{"formula": "t-HfO2 (101) slab in vacuum (P42/nmc, 6 cation layers)", "case": "indices referred to a 3.6 × 3.6 × 5.2 Å cell, clean surfaces, 2 La substituting for Hf and 1 O vacancy per 45 Å² surface cell, dopants in the top cation layer", "xc": "r2SCAN+rVV10", "remark": "not checked against measurements; the doped film is only metastable", "effective coordination number averaged over La sites": 6.3, "mean La bond distance [angstrom]": 2.419, "average q_Bader(La) [e]": 2.15, "minimum distance between lanthanum atoms [angstrom]": 3.55, "minimum distance r_min from La to the O vacancy site [angstrom]": 4.12, "mean bond-vector change far from the dopant atoms [angstrom]": 0.02}